DFT results

Task: estimate the HISS result for a Bi atom occupying a Hf lattice site (Bi(Hf)) in monoclinic HfO2 [P21/c] (net magnetization 1 μB (q = 0), 0 μB (q = -1)) (remark: one charge is never the lowest (negative U); such values missed their lab check).
Answer: relaxation energy (charge 0, from the geometry of charge -1) 1.00 eV, Huang Rhys factor (charge 0, from the geometry of charge -1) 17, effective phonon energy (charge 0, along the 0/-1 configuration coordinate) 53 meV, relaxation energy (charge -1, from the geometry of charge 0) 1.09 eV, Huang Rhys factor (charge -1, from the geometry of charge 0) 19 and effective phonon energy (charge -1, along the 0/-1 configuration coordinate) 53 meV